r2SCAN+rVV10 predicts that Cs₂Sr₉Te₉ (cesium strontium telluride) (I4/mmm) has a maximum magnetic moment on an individual atom of 0.05 μB, a volume magnetization μ0M of 0.01 T and a magnitude of the spin polarization at the Fermi level of 60 %. PBE predicts that gadolinium borate (Pnma) has a computed smallest direct band-gap energy Eg,dir of 2.75 eV. r2SCAN+U gives sodium manganese dioxide (I4₁/amd) a compression modulus of 114 GPa. r2SCAN gives the Zr-Mn-Al compound ZrMnAl (P6₃/mmc) a mass density of 5.37 g/cc, a crystal binding energy relative to isolated atoms of 4.54 eV/atom and a density of states at the Fermi level of 0.41 per eV per atom.